DFT results

- wurtzite Al$_{0.67}$Sc$_{0.33}$N in which Hf replaces 4.17% of the cations and C replaces 4.17% of the anions, stress-free, Al$_{30}$Sc$_{16}$Hf$_{2}$C$_{2}$N$_{46}$ SQS supercell, one configuration, monodomain: r2SCAN+rVV10 electronic (clamped-ion) part of the piezoelectric coefficient e33 -0.47 C m⁻², e33, ionic part 3.33 C m⁻², C33 at fixed internal atomic coordinates 356 GPa